rubidium lithium lanthanum oxide RbLiLa₂O₄ (space group R3m, #160) by r2SCAN → formation energy -2.9 eV per atom
sodium lithium zinc sulfide NaLiZnS₂ (space group P3m1, #156) by r2SCAN → formation energy -1.3 eV per atom
KH₄F₅ (space group P4/nbm, #125) by r2SCAN+rVV10 → formation energy -2.0 eV per atom
osmium boride Os₄B₅ (space group P6̄m2, #187) by r2SCAN → formation energy -0.3 eV per atom
scandium monogermanide (space group Cmcm, #63) by r2SCAN → formation energy -0.9 eV per atom
RbSiN₂H (space group Pca2₁, #29) by r2SCAN+rVV10 → formation energy -0.8 eV per atom
ThClF₃ (space group Pnma, #62) by r2SCAN+rVV10 → formation energy -4.0 eV per atom
actinium hafnium nitride AcHfN₂ (space group R3̄m, #166) by r2SCAN → formation energy -1.6 eV per atom
intermetallic CeRuSn (space group Pnma, #62) by r2SCAN → formation energy -0.6 eV per atom
perovskite-type CeRh₃B by r2SCAN → formation energy -0.8 eV per atom
K2MgTe2 (space group Ibam) by r2SCAN+rVV10 → formation energy -1.2 eV per atom
neodymium indium telluride NdInTe₄ (space group P4/nbm, #125) by r2SCAN+rVV10 → formation energy -0.8 eV per atom
molybdenum rhenium osmium carbide Mo₃Re₂Os₂C₄ (space group R3m, #160) by r2SCAN → formation energy -0.1 eV per atom
germanium disulphide (space group P4₂/nmc, #137) by r2SCAN+D4 → formation energy -0.4 eV per atom [experiment: GeS2 (phase not stated): formation enthalpy = -125.4 kJ/mol (298 K)]
silver copper zinc chloride AgCuZnCl₄ (space group I4̄, #82) by r2SCAN → formation energy -0.9 eV per atom
Cs3IrF6 (space group P-1) by r2SCAN → formation energy -2.5 eV per atom
thallium silver telluride TlAg₆Te₄ (space group I4/mmm, #139) by r2SCAN+rVV10 → formation energy -0.1 eV per atom
MgHfN2 (space group R-3m) by r2SCAN → formation energy -1.7 eV per atom
Si3As2I3 (space group P-3) by HSE06+D3 → formation energy -0.2 eV per atom
ullmannite-type PdSbS (space group P213) by r2SCAN+rVV10 → formation energy -0.5 eV per atom
intermetallic CoCuGa₂ (space group Fm3̄m, #225) by r2SCAN → formation energy 0.0 eV per atom
DyFeNiSi2 (space group I-4m2), no spin by r2SCAN → formation energy -0.7 eV per atom
Ta₁₂Ge₁₆Si₈H (space group P1, #1), non-spin-polarized by r2SCAN → formation energy -0.2 eV per atom
dysprosium cobalt silicide DyCoSi₃ (space group I4mm, #107) by r2SCAN → formation energy -0.6 eV per atom